First-principles data

At the DFT-r2SCAN level, Au3In in Pmm2 shows an average DOS within approximately ±0.2 eV of the Fermi level of 0.265 states/eV per atom, a mean Fermi velocity ⟨vF⟩ of 12.34 10⁵ m/s, a direction-averaged ωp of 7.729 eV and an orientationally averaged ρλ figure of merit of 10.81 10⁻¹⁶ Ω m².

At the DFT (LDA) level, BaScSb in P4/nmm shows an average DOS within approximately ±0.2 eV of the Fermi level of 1.511 states/eV per atom.

At the PET-MAD-S 1.6 (machine-learned potential) level, Ag3Zr2 in P4/nmm (under biaxial strain of +2% in the (100) plane) shows an atomic volume of 19.4 Å3/atom.

According to DFT-PBEsol, GaAl4As3P2 in R3m has a polycrystalline transverse sound velocity of 3.476 km/s and a θD from the mean sound velocity of 412.0 K.

At the DFT-PBEsol level, Hg2MgTe6Zn3 in P3m1 shows a formation energy per atom of -0.36 eV/atom.

At the SCAN+rVV10 level, AsGe2PRu4Sr2 in Amm2 shows an atomic volume of 18.4 Å3/atom.

At the DFT-PBEsol level, Al3CuTi2 in R-3m shows a C13 of 66.23 GPa, a C33 of 271.2 GPa, a C44 of 93.27 GPa, a largest atomic spin magnetic moment of 0.131 μB, a VRH Poisson's ratio of 0.197 and a longitudinal acoustic velocity (polycrystalline average) of 7.597 km/s.

At the LDA (VWN) level, TaNb5Fe2 in I4/mmm shows a theoretical energy gap of 0.00 eV.

According to DFT-HSE06, V2GaC in R3m has a lowest zone-centre optic mode frequency (negative when imaginary) of 126.6 cm^-1.

According to DFT-r2SCAN, Au2CuFrSe2 in C2/m has an average of the 3 shortest interatomic distances from the Se site of 2.402 Å.

At the DFT-PBEsol level, MgPdRhZn in F-43m shows a θD from the mean sound velocity of 383.8 K.

According to HISS, FeSi-type AlPt (under uniaxial strain of +3.6% in the [111] direction) has an average DOS within approximately ±0.2 eV of the Fermi level of 0.150 states/eV per atom, an elastic strain energy of 12.96 meV atom⁻¹ and a σ_uniaxial (tensile > 0) of 7.939 GPa.

At the DFT-PBEsol level, AgAlMg2S4 in I-42m shows a theoretical direct band gap of 2.470 eV.

At the DFT-PBEsol level, CdCu in Pnma (remark: doubtful) shows an average DOS within approximately ±0.2 eV of the Fermi level of 0.281 states/eV per atom.

According to DFT-PBEsol, Cu4Te4Ti in I-42m (remark: doubtful) has a harmonic average of the effective mass of holes over crystal directions of 0.801 m_e.

According to HSEsol, O6Pb3W in C2/m has an electron band mass of 0.56 m_e.